Calculated properties

1. CdSiN2 (Pna21): the study of doping limits (r2SCAN, against HSE06's band edges) p-type doping limit above the valence-band top 0.30 eV, n-type doping limit below the conduction-band bottom -0.07 eV, higher doping limit 0.30 eV
2. Ga4AlN5 (P-4m2): r2SCAN meta-GGA formation energy -0.82 eV/atom
3. Ba6La2Al3IrO15 (010) surface (Cmc21): r2SCAN meta-GGA surface energy 0.81 J/m2
4. Ag2CdSnSe4 (010) surface (Pc): r2SCAN+rVV10 surface energy 0.31 J/m2
5. Al2CrTe4 (P-3m1): r2SCAN+U+rVV10 (remark: the magnetic order is undecided) largest atomic moment 3.83 μB, magnetisation 0.00 T, size of the spin polarisation at Fermi level 0.00 %
6. LiTaNb2 (Cmme): r2SCAN meta-GGA density 8.46 g/cm³, energy above competing phases 95 meV/atom, cohesive energy 5.51 eV/atom, states at Fermi level 1.04 per eV per atom
7. Li2Ca2MgSn2Te6 (R3m): r2SCAN meta-GGA shear modulus 23 GPa, Young's modulus 59 GPa
8. YBiSc2(BO3)4 (01-18) surface (R-3): r2SCAN meta-GGA ionization energy 6.55 eV
9. Ta4AgSe2 (I4/mmm): r2SCAN+rVV10 density 12.97 g/cm³, energy above competing phases 141 meV/atom, cohesive energy 6.31 eV/atom, states at Fermi level 0.44 per eV per atom
10. Rb3KPd2Te2O10 (Pmmn), face: (2 1 1): r2SCAN meta-GGA (remark: with most of the surface rearranged) share of the equilibrium shape on its main form of face 42 %, flatness of the equilibrium shape 1.44, elongation of the equilibrium shape 2.19, formation energy of a 5 nm particle -1.242 eV per atom
11. Ti2TaO2N (Amm2): DFT (PBEsol) density 8.58 g/cm³, energy above competing phases 61 meV/atom, states at Fermi level 0.12 per eV per atom
12. KMg2HTe2 (P4/mmm): r2SCAN+rVV10 bulk modulus 29 GPa
13. TiRu2O6 (010) surface (Cmmm): r2SCAN meta-GGA surface energy 0.97 J/m2
14. X1-Lu2SiO5: r2SCAN+rVV10, from the elastic constants longitudinal sound speed of a polycrystal 5.00 km/s, shear sound speed of a polycrystal 2.61 km/s, Debye temperature from the elastic constants 371 K
15. rock-salt ScS: r2SCAN meta-GGA net magnetic moment 0.00 μB/atom
16. AgNb2Se4 (Cmcm): HSE06 hybrid DFT theoretical least direct gap 0.40 eV